Simulation summary

GGA-PBEsol predicts that Ni5Pt3Al2 in Pm, no. 6 has an average volume per atom of 12 Å^3/atom.